First-principles data

| Crystal | System | Theory | Remark | Shift of the local bands in cation layer 7 caused by the defect, measured from the Fermi energy [eV] | Shift of the local bands in cation layer 8 caused by the defect, measured from the Fermi energy [eV] |
|---|---|---|---|---|---|
| a shorted capacitor of polar (Pca21) Hf0.5Zr0.5O2 (001) between O-ended RuO2(100) electrodes | 8 cation planes thick, ordered alloy, rutile RuO2 strained to fit the film, abrupt single-domain model, polarization counted from cubic fluorite, polarized from bottom to top, with one O vacancy in the outermost layer at the bottom interface, one per 79 Å², neutral cell, planes counted from the interface that the polarization points away from | r²SCAN+rVV10 | not checked against measurements; the film became distorted at an interface | -0.07 | -0.04 |